DFT results

Formula & Symmetry & Method & Result \\
\hline
intermetallic NiRh & I4$_{1}$/amd & DFT-PBE & density ρ 10.72 g cm⁻³; energy relative to the most stable decomposition products 18 meV per atom; cohesive energy 5.22 eV atom⁻¹; N(E$_{F}$) 1.70 per eV per atom \\
Zr5ZnSb3 & P63/mcm & DFT (r2SCAN) & density ρ 7.80 g cm⁻³; energy relative to the most stable decomposition products -65 meV per atom; cohesive energy 4.99 eV atom⁻¹; N(E$_{F}$) 0.42 per eV per atom \\
Ti$_{3}$Ru$_{3}$Ge$_{2}$P & P$\bar{6}$2m & DFT (r2SCAN) & density ρ 7.96 g cm⁻³; cohesive energy 5.72 eV atom⁻¹; N(E$_{F}$) 0.709 per eV per atom \\
barium silver tungsten oxide (Ba$_{2}$AgWO$_{6}$) & I4/m & DFT (r2SCAN) & density ρ 7.55 g cm⁻³; energy relative to the most stable decomposition products 42 meV per atom; cohesive energy 5.55 eV atom⁻¹ \\